DFT results

Compound  Space group  System  Functional  Remark  Result
Al₄Sb₃As  #215  interstitial copper atom (Cuᵢ), ordered alloy, elemental reference states for all atomic chemical potentials  rev-vdW-DF2 with HSE06 band edges  a lower state may be missing; not checked against measurements  formation energy with Fermi level in mid gap 1.14 eV; most stable charge with Fermi level in mid gap 1 e
Al7BN8  Cm  P on N's site, an ordered alloy, on the 2a site with 1 B + 3 Al neighbours at a mean 1.83 Å, with the pure elements as reservoirs  r2SCAN with HSE06 band edges  not checked against measurements  formation energy with Fermi level in mid gap 4.14 eV; most stable charge with Fermi level in mid gap 0.00 e
Ga₃AlP₄  #215  interstitial lithium atom (Liᵢ), ordered alloy, elemental reference states for all atomic chemical potentials  HSE06 hybrid DFT  a lower state may be missing; not checked against measurements  formation energy with Fermi level in mid gap -0.27 eV; most stable charge with Fermi level in mid gap 1 e; formation energy with Fermi level at valence band top (charge +1) -1.41 eV
InAlP₂  #115  cadmium substitutional on indium (Cd_In), μi = μi(pure element) for every species  rev-vdW-DF2 with HSE06 band edges  not checked against measurements  formation energy with Fermi level in mid gap 0.43 eV; most stable charge with Fermi level in mid gap -1 e
InAl3P4  P-43m  vanadium (V, which isn't a vacancy) on Al's site, an ordered alloy, with the pure elements as reservoirs  r2SCAN with HSE06 band edges  not checked against measurements  formation energy with Fermi level in mid gap 1.11 eV; most stable charge with Fermi level in mid gap 0.00 e
In₄AsP₃  #215  interstitial palladium atom (Pdᵢ), ordered alloy, elemental reference states for all atomic chemical potentials  rev-vdW-DF2 with HSE06 band edges  a lower state may be missing; not checked against measurements  formation energy with Fermi level in mid gap 0.78 eV; most stable charge with Fermi level in mid gap 0.00 e
HfZrO4  Cmmm  Ca on Zr's site, with the pure elements as reservoirs  r2SCAN with HSE06 band edges  not checked against measurements  formation energy with Fermi level in mid gap 3.27 eV; most stable charge with Fermi level in mid gap -2 e
rhombohedral Bi₂Se₃  -  palladium substitutional on bismuth (Pd_Bi), μi = μi(pure element) for every species  r2SCAN+rVV10 with HSE06 band edges  not checked against measurements  formation energy with Fermi level in mid gap 1.42 eV; most stable charge with Fermi level in mid gap 0.00 e
zinc-blende InSb  F-43m  Sc on In's site, with the pure elements as reservoirs  r2SCAN+rVV10 with HSE06 band edges  an unsure finite-size correction; not checked against measurements  formation energy with Fermi level in mid gap -0.59 eV; most stable charge with Fermi level in mid gap 0.00 e
MgZn₃Se₄  #215  sodium substitutional on magnesium (Na_Mg), ordered alloy, elemental reference states for all atomic chemical potentials  r2SCAN with HSE06 band edges  not checked against measurements  formation energy with Fermi level in mid gap 1.55 eV; most stable charge with Fermi level in mid gap -1 e
cubic BAs  F-43m  interstitial Ag, with the pure elements as reservoirs  HSE06 hybrid DFT  a lower state may be missing; not checked against measurements  formation energy with Fermi level in mid gap 6.40 eV; most stable charge with Fermi level in mid gap 1 e; formation energy with Fermi level at valence band top (charge +1) 5.48 eV